DFT results

| Compound | Symmetry | Method | Rigidity modulus [GPa] | E [GPa] | measured |
|---|---|---|---|---|---|
| Nb7Pd4Pt12Au4 | C2/m | r²SCAN | 94 | 250 | - |
| Ti3TaOs5Ge | P21/m | r²SCAN | 143 | 366 | - |
| hexagonal La2O2S | P-3m1 | r²SCAN+rVV10 | 54 | 139 | - |
| CuO2 | P21/c | r²SCAN+U+rVV10 | 54 | 142 | - |
| Cr2Ti2O7 | P2_1/c, No. 14 | r²SCAN+U | 104 | 268 | - |
| CsTi21AlSn6Bi4 | Amm2 | r²SCAN+rVV10 | 22 | 58 | - |
| Ba3Mo2O6N2 | R-3m, No. 166 | r²SCAN | 31 | 83 | - |
| Sc2CoAl3 | P6_3/mmc, No. 194 | r²SCAN | 87 | 207 | - |
| Tm2BeO4 | Pnma, No. 62 | r²SCAN | 71 | 180 | - |
| AcRh2Si2 | P2_1/c, No. 14 | r²SCAN | 42 | 113 | - |
| Li2CuAs | F-43m, No. 216 | r²SCAN+rVV10 | 48 | 117 | - |
| ThTe4 | P4/nbm | r²SCAN+rVV10 | 16 | 41 | - |
| PtTe | R-3m | r²SCAN+rVV10 | 24 | 62 | - |
| Zn3Al2Sn3As8 | I-43m, No. 217 | r²SCAN+rVV10 | 36 | 92 | - |
| NaNbO2 | R-3m, No. 166 | PBEsol | 76 | 194 | - |
| Li3Ni3TaO7 | R3, No. 146 | r²SCAN+U+rVV10 | 92 | 229 | - |
| HfTiRu4Ge2 | R-3m | r²SCAN | 121 | 312 | - |
| SrB2C2 | I4/mcm, No. 140 | r²SCAN | 97 | 235 | - |
| LiHgI3 | I-4 | r²SCAN+rVV10 | 6 | 15 | - |
| CuGe64 | R-3m, No. 166 | r²SCAN | 45 | 111 | - |
| rhombohedral Ca3SiO5 | - | r²SCAN | 54 | 139 | Ca3SiO5 (phase not stated): Young's modulus 135 GPa |
| CdZn2F6 | Pnma, No. 62 | r²SCAN | 32 | 87 | - |
| Ta5Nb7 | Cmmm, No. 65 | r²SCAN | 42 | 117 | - |
| Hf3Re3N | Fd-3m, No. 227 | PBEsol | 125 | 322 | - |
| Ba8Zr3Ta4O24 | P-3m1, No. 164 | r²SCAN | 74 | 187 | - |
| IrPdAs4 | P21/c | r²SCAN+rVV10 | 53 | 142 | - |
| SnSi2S6 | Fdd2, No. 43 | r²SCAN+rVV10 | 14 | 34 | - |
| TaRuTe4 | Pmn2_1, No. 31 | r²SCAN | 13 | 34 | - |
| Ni3CoO4 | Pm-3m | r²SCAN+U | 100 | 260 | - |
| Rb2Cr4O7 | P2_1/m, No. 11 | r²SCAN | 67 | 169 | - |
| Li2O | P-31m, No. 162 | r²SCAN | 45 | 108 | Li2O (Fm-3m): Young's modulus 140 GPa (ceramic) |
| V2O5 | C2/m | r²SCAN+D4 | 27 | 69 | - |